Computed values

orthorhombic GeWZr [Pnma]
functional: r2SCAN meta-GGA
electrons per atom (filled shells, Ge 4p): 3.0
band centre from the Fermi level (filled shells, Ge 4p): -3.91 eV

orthorhombic C11H8N2 [Fdd2]
functional: r²SCAN+rVV10
distance to the next valence band: 0.00 eV

monoclinic Na2PuSSe2 [C2/m]
functional: r2SCAN meta-GGA
mean Bader charge (Na): 0.86 e
mean Bader charge (Pu): 1.89 e
mean Bader charge (Se): -1.18 e
mean Bader charge (S): -1.27 e

rhombohedral La2PtSr [R-3m]
functional: r2SCAN meta-GGA
plasma frequency: 2.38 eV
rms Fermi velocity: 2.82 ×10⁵ m/s
resistivity times mean free path: 26.6 ×10⁻¹⁶ Ω m²
lowest plasma frequency: 2.31 eV
highest plasma frequency: 2.52 eV
resistivity times mean free path along best axis: 23.6 ×10⁻¹⁶ Ω m²

tetragonal Ge3La2Rh4Sb [P-4m2]
functional: r2SCAN meta-GGA
states at the Fermi level per eV per atom of its element (La 5d): 0.60
states at the Fermi level per eV per atom of its element (La 4f): 0.065
states at the Fermi level per eV per atom of its element (Rh 4d): 0.43
states at the Fermi level per eV per atom of its element (Ge 4s): 0.041
states at the Fermi level per eV per atom of its element (Ge 4p): 0.35
states at the Fermi level per eV per atom of its element (Sb 5s): 0.035

Rb2Cr2SnSe6 [C2/m]
functional: HSE06 hybrid DFT
computed band gap: 1.74 eV

monoclinic AlGeHf2 [P21/m]
functional: r2SCAN meta-GGA
quadrupole coupling size (Ge): 8.59 MHz
highest NQR line (Ge): 1.43 MHz

trigonal Fr3CmSb2O6 [P-3m1]
functional: r2SCAN meta-GGA
mean electron effective mass: 1.90 electron masses

hexagonal BBaF2InO3 [P63/m]
functional: r²SCAN shifted to the HSE06 gap
onset of direct absorption at 1 per μm: 6.12 eV
computed onset above band gap: 0.58 eV
onset of direct absorption at 10 per μm: 6.71 eV
direct absorption at 589 nm: 0.00 per μm
efficiency of an ideal solar cell 0.5 μm thick by direct absorption: 0.0 %

P2Se3 [P21/c]
functional: r²SCAN+rVV10
electrons per atom (filled shells, P 3p): 3.0
electrons per atom (filled shells, Se 4p): 4.2
band centre from the valence band top (filled shells, Se 4p): -2.72 eV

V4MoFe3 [Pmmm]
functional: r2SCAN meta-GGA
shear modulus: 88.3 GPa
Young's modulus: 218 GPa
Poisson ratio: 0.23
density: 7.39 g/cm³
hydrostatic bulk modulus: 135 GPa
universal anisotropy index: 0.03

tetragonal CdNa2Se4Sn [I-4]
functional: r²SCAN+rVV10
volume: 29.5 Å³ per atom